DFT results

| compound | case | theory | remark | total energy difference with respect to the wurtzite-phase film [meV per formula unit] |
|---|---|---|---|---|
| Mg-Zr co-doped h-BN-like AlN (8.33% Mg, 8.33% Zr of cation sites), constrained to be planar | clamped to the wurtzite phase's (0001) plane at -2% biaxial strain, one quasi-random Al40Mg4Zr4N48 cell | r2SCAN+rVV10 | not checked against measurements | 473.3 |
| layered hexagonal (held flat) GaN with Mg on 16.7% of the cation sites and Ti on 16.7% of the cation sites | clamped to the wurtzite phase's (0001) plane at +2% biaxial strain, one quasi-random Ga32Mg8Ti8N48 cell | HSE06 on r2SCAN+rVV10 geometries | not checked against measurements | 279.4 |
| h-BN-like GaN with 8.33% In substitution on the cation sublattice, layers constrained to be planar | clamped to the wurtzite phase's (0001) plane at 0% biaxial strain, one quasi-random Ga44In4N48 cell | LDA | not checked against measurements | 570.0 |
| Ca-Ti co-doped h-BN-like AlN (16.7% Ca, 16.7% Ti of cation sites), constrained to be planar | clamped to the wurtzite phase's (0001) plane at -3% biaxial strain, one quasi-random Al32Ca8Ti8N48 cell | r2SCAN+rVV10 | not checked against measurements | 546.7 |
| Ca-Hf co-doped h-BN-like AlN (16.7% Ca, 16.7% Hf of cation sites), constrained to be planar | clamped to the wurtzite phase's (0001) plane at -2% biaxial strain, one quasi-random Al32Ca8Hf8N48 cell | LDA | not checked against measurements | 398.5 |
| layered hexagonal (held flat) GaN with Mg on 16.7% of the cation sites and Hf on 16.7% of the cation sites | clamped to the wurtzite phase's (0001) plane at 0% biaxial strain, one quasi-random Ga32Mg8Hf8N48 cell | PBEsol | not checked against measurements | 325.7 |
| Mg-Si co-doped h-BN-like AlN (16.7% Mg, 16.7% Si of cation sites), constrained to be planar | clamped to the wurtzite phase's (0001) plane at +2% biaxial strain, one quasi-random Al32Mg8Si8N48 cell | r2SCAN+rVV10 | not checked against measurements | 299.2 |
| layered hexagonal (held flat) GaN with In on 16.7% of the cation sites | clamped to the wurtzite phase's (0001) plane at -3% biaxial strain, one quasi-random Ga40In8N48 cell | r2SCAN | not checked against measurements | 637.1 |
| layered hexagonal (held flat) AlN with Y on 33.3% of the cation sites | clamped to the wurtzite phase's (0001) plane at +3% biaxial strain, one quasi-random Al32Y16N48 cell | r2SCAN | not checked against measurements | 198.5 |
| h-BN-like GaN with 33.3% Lu substitution on the cation sublattice, layers constrained to be planar | clamped to the wurtzite phase's (0001) plane at -3% biaxial strain, one quasi-random Ga32Lu16N48 cell | LDA | not checked against measurements | 465.4 |
| Al₀.₇₅Sc₀.₂₅N, layered hexagonal, buckling suppressed by constraint, Si dopant on 6.25% and compensating V_cation on 2.08% of cation sites | clamped to the wurtzite phase's (0001) plane at +1% biaxial strain, one quasi-random Al32Sc12Si3N48 cell | r2SCAN | not checked against measurements | 234.4 |
| Zn-Si co-doped h-BN-like GaN (16.7% Zn, 16.7% Si of cation sites), constrained to be planar | clamped to the wurtzite phase's (0001) plane at -2% biaxial strain, one quasi-random Ga32Zn8Si8N48 cell | HSE06 on r2SCAN+rVV10 geometries | not checked against measurements | 637.3 |